First-principles data

MnGeSe4 [P2/m] by r2SCAN+rVV10 -> rms displacement at 298 K (Se, a) 0.093 Å, rms displacement at 298 K (Se, b) 0.095 Å, rms displacement at 298 K (Se, c) 0.116 Å
SrZnNiF6 [P-31c] by r2SCAN+U -> rms displacement at 298 K (Sr, c) 0.083 Å, rms displacement at 298 K (Sr, perpendicular to c) 0.104 Å, rms displacement at 298 K (Zn, c) 0.110 Å, rms displacement at 298 K (Zn, perpendicular to c) 0.091 Å, rms displacement at 298 K (Ni, c) 0.103 Å, rms displacement at 298 K (Ni, perpendicular to c) 0.087 Å
tetragonal Ba2ZrTe2S2 [I4/mmm] by r2SCAN+rVV10 -> rms displacement at 298 K (S, c) 0.119 Å, rms displacement at 298 K (S, perpendicular to c) 0.106 Å
hexagonal manganese antimonide by r²SCAN -> rms displacement at 298 K (Mn, c) 0.087 Å, rms displacement at 298 K (Mn, perpendicular to c) 0.099 Å, rms displacement at 298 K (Sb, c) 0.101 Å, rms displacement at 298 K (Sb, perpendicular to c) 0.088 Å
K3Ta3Si2O13 [P-62m] by r²SCAN -> rms displacement at 298 K (K, c) 0.113 Å, rms displacement at 298 K (K, perpendicular to c) 0.124 Å, rms displacement at 298 K (Ta, c) 0.079 Å, rms displacement at 298 K (Ta, perpendicular to c) 0.058 Å, rms displacement at 298 K (Si, c) 0.064 Å, rms displacement at 298 K (Si, perpendicular to c) 0.059 Å
enargite Cu3AsS4 by r²SCAN -> rms displacement at 298 K (S, a) 0.095 Å, rms displacement at 298 K (S, b) 0.094 Å, rms displacement at 298 K (S, c) 0.089 Å
Na2MnTiS4 [P2/m] by r²SCAN -> rms displacement at 298 K (Na, a) 0.130 Å, rms displacement at 298 K (Na, b) 0.124 Å, rms displacement at 298 K (Na, c) 0.122 Å, rms displacement at 298 K (Mn, a) 0.109 Å, rms displacement at 298 K (Mn, b) 0.093 Å, rms displacement at 298 K (Mn, c) 0.115 Å
tetragonal ZnGaAlSe4 [I-4] by r²SCAN -> rms displacement at 298 K (Se, c) 0.096 Å, rms displacement at 298 K (Se, perpendicular to c) 0.098 Å
monoclinic Gd2Si2O7 (gadolinium pyrosilicate) [C2/m] by r²SCAN -> rms displacement at 298 K (Gd, a) 0.067 Å, rms displacement at 298 K (Gd, b) 0.070 Å, rms displacement at 298 K (Gd, c) 0.084 Å, rms displacement at 298 K (Si, a) 0.063 Å, rms displacement at 298 K (Si, b) 0.078 Å, rms displacement at 298 K (Si, c) 0.065 Å
orthorhombic MgB2C2 [Cmce] by r²SCAN -> rms displacement at 298 K (C, a) 0.052 Å, rms displacement at 298 K (C, b) 0.052 Å, rms displacement at 298 K (C, c) 0.084 Å
orthorhombic KNaAl2O(AsO4)2 [Pnma] by r²SCAN -> rms displacement at 298 K (O, a) 0.093 Å, rms displacement at 298 K (O, b) 0.116 Å, rms displacement at 298 K (O, c) 0.106 Å
rhombohedral CaBi2Te4 [R-3m] by r2SCAN+rVV10 -> rms displacement at 298 K (Ca, c) 0.116 Å, rms displacement at 298 K (Ca, perpendicular to c) 0.107 Å, rms displacement at 298 K (Bi, c) 0.130 Å, rms displacement at 298 K (Bi, perpendicular to c) 0.111 Å, rms displacement at 298 K (Te, c) 0.114 Å, rms displacement at 298 K (Te, perpendicular to c) 0.104 Å
monoclinic SrMnSi2O6 [C2/c] by r2SCAN+U -> rms displacement at 298 K (Si, a) 0.063 Å, rms displacement at 298 K (Si, b) 0.070 Å, rms displacement at 298 K (Si, c) 0.062 Å, rms displacement at 298 K (O, a) 0.087 Å, rms displacement at 298 K (O, b) 0.087 Å, rms displacement at 298 K (O, c) 0.082 Å
orthorhombic AgScHfS4 [Imma] by r²SCAN -> rms displacement at 298 K (Ag, a) 0.118 Å, rms displacement at 298 K (Ag, b) 0.128 Å, rms displacement at 298 K (Ag, c) 0.120 Å, rms displacement at 298 K (Sc, a) 0.104 Å, rms displacement at 298 K (Sc, b) 0.097 Å, rms displacement at 298 K (Sc, c) 0.099 Å
rhombohedral ScCl3 (scandium chloride) [R-3] by r2SCAN+rVV10 -> rms displacement at 298 K (Sc, c) 0.147 Å, rms displacement at 298 K (Sc, perpendicular to c) 0.139 Å, rms displacement at 298 K (Cl, c) 0.150 Å, rms displacement at 298 K (Cl, perpendicular to c) 0.161 Å
monoclinic Bi2MgPdO6 [P21/c] by r²SCAN -> rms displacement at 298 K (Pd, a) 0.054 Å, rms displacement at 298 K (Pd, b) 0.057 Å, rms displacement at 298 K (Pd, c) 0.055 Å, rms displacement at 298 K (O, a) 0.082 Å, rms displacement at 298 K (O, b) 0.082 Å, rms displacement at 298 K (O, c) 0.084 Å
Mg2GeSe4 [Pnma] by r²SCAN -> rms displacement at 298 K (Mg, a) 0.120 Å, rms displacement at 298 K (Mg, b) 0.122 Å, rms displacement at 298 K (Mg, c) 0.115 Å, rms displacement at 298 K (Ge, a) 0.098 Å, rms displacement at 298 K (Ge, b) 0.101 Å, rms displacement at 298 K (Ge, c) 0.083 Å
tetragonal Ti3Ni4Bi2Sb2 [I-42m] by r²SCAN -> rms displacement at 298 K (Sb, c) 0.077 Å, rms displacement at 298 K (Sb, perpendicular to c) 0.065 Å
Mn5CrO8 [C2/m] by r2SCAN+U -> rms displacement at 298 K (O, a) 0.079 Å, rms displacement at 298 K (O, b) 0.075 Å, rms displacement at 298 K (O, c) 0.075 Å
monoclinic NaErO2 [C2/c] by r²SCAN -> rms displacement at 298 K (O, a) 0.074 Å, rms displacement at 298 K (O, b) 0.073 Å, rms displacement at 298 K (O, c) 0.076 Å
orthorhombic BaYAgSe2S [Cmcm] by r2SCAN+rVV10 -> rms displacement at 298 K (Ag, a) 0.121 Å, rms displacement at 298 K (Ag, b) 0.119 Å, rms displacement at 298 K (Ag, c) 0.107 Å, rms displacement at 298 K (Ba, a) 0.092 Å, rms displacement at 298 K (Ba, b) 0.099 Å, rms displacement at 298 K (Ba, c) 0.115 Å
monoclinic LiGaCl4 (lithium tetrachlorogallate) [P21/c] by r²SCAN -> rms displacement at 298 K (Cl, a) 0.170 Å, rms displacement at 298 K (Cl, b) 0.204 Å, rms displacement at 298 K (Cl, c) 0.187 Å
Zr2RuPdSb2 [I-42d] by r²SCAN -> rms displacement at 298 K (Sb, c) 0.066 Å, rms displacement at 298 K (Sb, perpendicular to c) 0.066 Å
tetragonal RbPb2Br5 [I4/mcm] by r2SCAN+rVV10 -> rms displacement at 298 K (Rb, c) 0.153 Å, rms displacement at 298 K (Rb, perpendicular to c) 0.168 Å, rms displacement at 298 K (Pb, c) 0.176 Å, rms displacement at 298 K (Pb, perpendicular to c) 0.143 Å, rms displacement at 298 K (Br, c) 0.151 Å, rms displacement at 298 K (Br, perpendicular to c) 0.143 Å